Computed values

With rev-vdW-DF2, we obtain for MoBr4 adsorbed on Mo/Si-terminated tetragonal MoSi2(110) (remark: this method missed its lab check on binding energies) a harmonic-oscillator adsorption free energy at 10 Pa, 200 °C of -3.96 eV, a harmonic-oscillator adsorption free energy at 10 Pa, 300 °C of -3.66 eV and a harmonic-oscillator adsorption free energy at 10 Pa, 400 °C of -3.36 eV.